Simulation summary

Crystal & Symmetry & Case & Theory & Remark & Result & observed \\
\hline
BaO$_6$SrTi$_2$ & R3m & chlorine-on-oxygen substitution (ClO) (6-fold site), doped with 16.7% chlorine & PBE & - & calculated width of the largest electronic gap close to E$_F$ 1.777 eV; calculated E$_{LUMO}$ − E$_{HOMO}$ 0.000 eV & Ba0.5Sr0.5TiO3 (alloy, Pm-3m): optical gap = 3.2 eV (film, spin-coated at 8000 rpm on Si, annealed at 850 C, Tauc plot from reflectance) \\
AsIn$_6$P$_5$ & C222 & magnesium-on-indium substitution (MgIn) (next to 1 As and 3 P), 1 out of 12 & r2SCAN+D3(BJ)-ATM & - & calculated width of the largest electronic gap close to E$_F$ 1.057 eV; calculated E$_{LUMO}$ − E$_{HOMO}$ 0.000 eV & - \\
GaInTe$_2$ & R$\bar{3}$m & (11$\bar{2}$0) surface plane, d$_{slab}$ = 4.3 Å & r²SCAN & - & ionization potential (IP) 5.54 eV & - \\
TiO2(B) & C2/m & (001) surface, 19.0 Å film & PBE & - & calculated E$_g$^dir 2.750 eV & bulk TiO2 (anatase, I41/amd): smallest direct gap = 3.5 eV \\
BFe & - & slab model of the (010) surface, ~7 Å thick, outermost Fe replaced by Mn & WC & - & electron work function 4.47 eV & - \\
Ti2AlC MAX phase & P63/mmc & (10-10) surface, 8.0 Å film & PBEsol & doubtful: it includes the strain energy of another functional's geometry & surface formation energy 2.90 J/m^2 & - \\
MoSSe$_3$Ta & P3m1 & neutral selenium antisite on the sulfur site (SeS), 24-atom simulation cell & PBE+rVV10L & - & near-Fermi-level density of states (DOS, window half-width ≈ 0.4 eV) 0.360 states/eV per atom & - \\
3R-MoSe$_2$ & R3m & freestanding sheet, 1 layer thick & PBE+D2 & - & CBM depth below vacuum 3.78 eV & - \\
B$_4$NP$_3$ & P$\bar{4}$3m & - & PBEsol & - & hole effective mass (harmonic mean over directions) 0.268 mₑ; mixing enthalpy with respect to F$\bar{4}$3m BN and F$\bar{4}$3m BP 342.7 meV atom⁻¹; modulus of rigidity (Hill average) 181.6 GPa; Hill-averaged Young's modulus 413.1 GPa; highest zone-center phonon frequency of the computed cell 873.7 cm-1 & - \\
InCl & - & sheet & rSCAN & - & CBM depth below vacuum 2.48 eV & - \\
AlAs$_2$Ga$_3$P$_2$ & Cm & - & PBE & - & average volume per atom 22.4 Å^3/atom & - \\
HfO$_8$Si$_2$Sn & Immm & - & HSEsol & doubtful: it includes the strain energy of another functional's geometry & mixing enthalpy with respect to Cmmm SnSiO$_4$ and Cmmm HfSiO$_4$ 7.294 meV atom⁻¹ & - \\